r2SCAN meta-GGA gives CaZn2O3 (calcium zinc oxide) (R3m, #160) a hole effective mass in the heaviest direction of 3.77 mₑ and a splitting between the top two valence bands at the VBM of 0.00 eV.

r2SCAN meta-GGA predicts that leiteite (ZnAs2O4) has a hole effective mass in the heaviest direction of 6.42 mₑ, a splitting between the top two valence bands at the VBM of 0.08 eV, a minimum energy separation to the next conduction band for states near the CBM of 0.00 eV, a minimum VB1–VB2 splitting over states near the VBM of 0.00 eV, a splitting between the spin-up and spin-down conduction band minima of 0.00 eV and a depth of the highest opposite-spin valence state below the valence band maximum of 0.00 eV.

r²SCAN+rVV10 gives GaSn2I5 (gallium tin iodide) (I4/mcm, #140) a hole effective mass in the heaviest direction of 1.72 mₑ, a splitting between the top two valence bands at the VBM of 0.31 eV, a minimum energy separation to the next conduction band for states near the CBM of 0.52 eV and a minimum VB1–VB2 splitting over states near the VBM of 0.00 eV.

r2SCAN meta-GGA gives Sr2SnO4 (strontium tin oxide) (Cmce, #64) a hole effective mass in the heaviest direction of 9.59 mₑ, a splitting between the top two valence bands at the VBM of 0.19 eV, a minimum energy separation to the next conduction band for states near the CBM of 2.09 eV and a minimum VB1–VB2 splitting over states near the VBM of 0.00 eV.

r2SCAN meta-GGA gives stannite-type Cu2ZnSiSe4 a hole effective mass in the heaviest direction of 0.73 mₑ, a splitting between the top two valence bands at the VBM of 0.00 eV, a minimum energy separation to the next conduction band for states near the CBM of 0.99 eV, a minimum VB1–VB2 splitting over states near the VBM of 0.00 eV, a splitting between the spin-up and spin-down conduction band minima of 0.00 eV and a depth of the highest opposite-spin valence state below the valence band maximum of 0.00 eV.

r²SCAN+rVV10 gives CaIn2Te4 (Cccm) a hole effective mass in the heaviest direction of 0.87 mₑ, a splitting between the top two valence bands at the VBM of 0.08 eV, a minimum energy separation to the next conduction band for states near the CBM of 0.62 eV and a minimum VB1–VB2 splitting over states near the VBM of 0.00 eV.

r2SCAN meta-GGA predicts that RhSbTe (P213, #198) has a hole effective mass in the heaviest direction of 0.30 mₑ, a splitting between the top two valence bands at the VBM of 0.71 eV, a minimum energy separation to the next conduction band for states near the CBM of 0.00 eV, a minimum VB1–VB2 splitting over states near the VBM of 0.42 eV and a r2SCAN n-type Fermi surface complexity factor N_v*K* of 4.9.

r²SCAN+rVV10 predicts that Rb2CuSbCl6 (Fm-3m, #225) has a hole effective mass in the heaviest direction of 0.43 mₑ, a splitting between the top two valence bands at the VBM of 0.67 eV, a minimum energy separation to the next conduction band for states near the CBM of 1.96 eV, a minimum VB1–VB2 splitting over states near the VBM of 0.57 eV, a largest effective mass of either carrier type along any direction of 0.43 mₑ and a DOS effective mass (electron or hole, whichever is larger) of 1.14 mₑ.

r²SCAN+rVV10 gives BiAlBr6 (bismuth aluminum bromide) (P-1, #2) a hole effective mass in the heaviest direction of 18.69 mₑ, a splitting between the top two valence bands at the VBM of 0.07 eV, a minimum energy separation to the next conduction band for states near the CBM of 0.29 eV, a minimum VB1–VB2 splitting over states near the VBM of 0.00 eV, a max(⟨m_e*⟩, ⟨m_h*⟩) of 5.15 mₑ and an average effective mass m* of the heavier charge carrier relative to that of the lighter one of 5.43.

r²SCAN+rVV10 gives Ga2Te5 (gallium telluride) (I4/m, #87) a hole effective mass in the heaviest direction of 2.59 mₑ, a splitting between the top two valence bands at the VBM of 0.57 eV, a minimum energy separation to the next conduction band for states near the CBM of 0.57 eV, a minimum VB1–VB2 splitting over states near the VBM of 0.26 eV and a max(⟨m_e*⟩, ⟨m_h*⟩) of 0.49 mₑ.

r²SCAN+rVV10 predicts that RuBi4I2 (ruthenium bismuth iodide) (I4/m, #87) (remark: or more) has a hole effective mass in the heaviest direction of 50 mₑ.

r2SCAN meta-GGA predicts that NaScAs2O7 (C2, #5) has a hole effective mass in the heaviest direction of 6.05 mₑ, a splitting between the top two valence bands at the VBM of 0.31 eV, a minimum energy separation to the next conduction band for states near the CBM of 1.09 eV, a minimum VB1–VB2 splitting over states near the VBM of 0.13 eV, a splitting between the spin-up and spin-down conduction band minima of 0.00 eV and a depth of the highest opposite-spin valence state below the valence band maximum of 0.00 eV.

r2SCAN meta-GGA predicts that LiMgCd3P3 (lithium magnesium cadmium phosphide) (Cm, #8) has a hole effective mass in the heaviest direction of 4.36 mₑ, a splitting between the top two valence bands at the VBM of 0.19 eV, a minimum energy separation to the next conduction band for states near the CBM of 1.23 eV, a minimum VB1–VB2 splitting over states near the VBM of 0.14 eV and a max(⟨m_e*⟩, ⟨m_h*⟩) of 0.34 mₑ.

a calculation of effective masses (r²SCAN on HSE06+D3's structure, without spin-orbit coupling) predicts that Ga3SbSe2Br2 (Imm2) (remark: or more) has a hole effective mass in the heaviest direction of 50 mₑ.

a calculation of effective masses (r²SCAN on HSE06+D3's structure, without spin-orbit coupling) gives LaMg2I7 (lanthanum magnesium iodide) (Cmcm, #63) a hole effective mass in the heaviest direction of 3.56 mₑ, a splitting between the top two valence bands at the VBM of 0.23 eV, a minimum energy separation to the next conduction band for states near the CBM of 0.00 eV, a minimum VB1–VB2 splitting over states near the VBM of 0.05 eV, a splitting between the spin-up and spin-down conduction band minima of 0.00 eV and a depth of the highest opposite-spin valence state below the valence band maximum of 0.00 eV.

r²SCAN+rVV10 predicts that K2PtS2 (Immm) (remark: or more) has a hole effective mass in the heaviest direction of 50 mₑ.

r²SCAN+rVV10 gives Ca3MgSi2 (calcium magnesium silicide) (Pmn21, #31) a hole effective mass in the heaviest direction of 1.48 mₑ, a splitting between the top two valence bands at the VBM of 0.35 eV, a minimum energy separation to the next conduction band for states near the CBM of 0.00 eV, a minimum VB1–VB2 splitting over states near the VBM of 0.26 eV, a max(⟨m_e*⟩, ⟨m_h*⟩) of 0.45 mₑ and a contrast in directionality between electrons and holes of 43.7.

r²SCAN+rVV10 gives Cr2Se2IBr (Pmmm, #47) a hole effective mass in the heaviest direction of 2.50 mₑ, a splitting between the top two valence bands at the VBM of 0.18 eV, a minimum energy separation to the next conduction band for states near the CBM of 0.09 eV and a minimum VB1–VB2 splitting over states near the VBM of 0.00 eV.

r2SCAN meta-GGA gives brannerite-type ZnV2O6 a hole effective mass in the heaviest direction of 3.78 mₑ, a splitting between the top two valence bands at the VBM of 0.87 eV, a minimum energy separation to the next conduction band for states near the CBM of 0.02 eV, a minimum VB1–VB2 splitting over states near the VBM of 0.54 eV, a splitting between the spin-up and spin-down conduction band minima of 0.00 eV and a depth of the highest opposite-spin valence state below the valence band maximum of 0.00 eV.

a calculation of effective masses (r²SCAN on HSE06's structure, without spin-orbit coupling) gives LiMg2Ta3O10 (lithium magnesium tantalum oxide) (Amm2, #38) a hole effective mass in the heaviest direction of 5.21 mₑ, a splitting between the top two valence bands at the VBM of 0.55 eV, a minimum energy separation to the next conduction band for states near the CBM of 0.52 eV and a minimum VB1–VB2 splitting over states near the VBM of 0.09 eV.

r²SCAN+rVV10 predicts that NbS2ICl (Cm, #8) has a hole effective mass in the heaviest direction of 6.00 mₑ, a splitting between the top two valence bands at the VBM of 0.73 eV, a minimum energy separation to the next conduction band for states near the CBM of 0.51 eV, a minimum VB1–VB2 splitting over states near the VBM of 0.49 eV and a mean in-plane effective mass of holes m_h* of 1.58 mₑ.

r²SCAN+rVV10 predicts that Na2Tl2P2S6 (C2/m, #12) has a hole effective mass in the heaviest direction of 3.54 mₑ, a splitting between the top two valence bands at the VBM of 0.47 eV, a minimum vertical separation between the two lowest conduction bands near the CBM of 0.95 eV and a minimum VB1–VB2 splitting over states near the VBM of 0.15 eV.

r²SCAN+rVV10 predicts that Tl2MgSe2 (thallium magnesium selenide) (P-4m2, #115) has a hole effective mass in the heaviest direction of 0.85 mₑ, a splitting between the top two valence bands at the VBM of 0.70 eV, a minimum energy separation to the next conduction band for states near the CBM of 0.86 eV, a minimum VB1–VB2 splitting over states near the VBM of 0.53 eV, a splitting between the spin-up and spin-down conduction band minima of 0.00 eV and a depth of the highest opposite-spin valence state below the valence band maximum of 0.00 eV.

r2SCAN meta-GGA gives TaNbS8 (tantalum niobium sulfide) (Cc, #9) a hole effective mass in the heaviest direction of 10.96 mₑ, a splitting between the top two valence bands at the VBM of 1.13 eV, a minimum energy separation to the next conduction band for states near the CBM of 0.15 eV, a minimum VB1–VB2 splitting over states near the VBM of 0.85 eV, a splitting between the spin-up and spin-down conduction band minima of 0.00 eV and a depth of the highest opposite-spin valence state below the valence band maximum of 0.00 eV.

r²SCAN+rVV10 gives defect chalcopyrite HgGa2S4 (I-4, #82) a hole effective mass in the heaviest direction of 1.13 mₑ, a splitting between the top two valence bands at the VBM of 0.00 eV, a minimum energy separation to the next conduction band for states near the CBM of 1.74 eV and a minimum vertical separation between the two highest valence bands near the VBM of 0.00 eV.

r²SCAN+rVV10 predicts that Ba3In2As4 (C2/c) has a hole effective mass in the heaviest direction of 1.31 mₑ, a splitting between the top two valence bands at the VBM of 0.31 eV, a minimum energy separation to the next conduction band for states near the CBM of 0.16 eV, a minimum VB1–VB2 splitting over states near the VBM of 0.24 eV, a splitting between the spin-up and spin-down conduction band minima of 0.00 eV and a depth of the highest opposite-spin valence state below the valence band maximum of 0.00 eV.

r2SCAN meta-GGA gives Ga2GeO5 (C2/c, #15) a hole effective mass in the heaviest direction of 4.12 mₑ, a splitting between the top two valence bands at the VBM of 0.30 eV, a minimum energy separation to the next conduction band for states near the CBM of 3.74 eV and a minimum VB1–VB2 splitting over states near the VBM of 0.01 eV.

r2SCAN meta-GGA gives K2CuVSe4 (Fddd) a hole effective mass in the heaviest direction of 3.824 mₑ, a splitting between the top two valence bands at the VBM of 0.40 eV and a complexity factor N_v*K* for electrons of 1.1.

r²SCAN+rVV10 predicts that the Sc-Mo-Cr-Ga compound ScMoCrGa (P42/mmc, #131) has a hole effective mass in the heaviest direction of 1.32 mₑ, a splitting between the top two valence bands at the VBM of 0.06 eV, a minimum energy separation to the next conduction band for states near the CBM of 0.25 eV and a minimum VB1–VB2 splitting over states near the VBM of 0.00 eV.

r2SCAN meta-GGA predicts that clinocervantite (SbO2) has a hole effective mass in the heaviest direction of 6.35 mₑ, a splitting between the top two valence bands at the VBM of 0.48 eV, a minimum energy separation to the next conduction band for states near the CBM of 1.18 eV and a minimum VB1–VB2 splitting over states near the VBM of 0.37 eV.

r2SCAN meta-GGA predicts that In2S3 (indium sulfide) (R3m, #160) has a hole effective mass in the heaviest direction of 3.74 mₑ, a splitting between the top two valence bands at the VBM of 0.09 eV, a minimum energy separation to the next conduction band for states near the CBM of 1.97 eV, a minimum VB1–VB2 splitting over states near the VBM of 0.00 eV and a ⟨m_h*⟩ parallel to the layers (r²SCAN) of 1.71 mₑ.

a calculation of effective masses (r²SCAN on HSE06's structure, without spin-orbit coupling) gives SrHfN2 (strontium hafnium nitride) (P4/nmm, #129) a hole effective mass in the heaviest direction of 13.27 mₑ, a splitting between the top two valence bands at the VBM of 0.00 eV, a minimum energy separation to the next conduction band for states near the CBM of 0.61 eV and a minimum VB1–VB2 splitting over states near the VBM of 0.00 eV.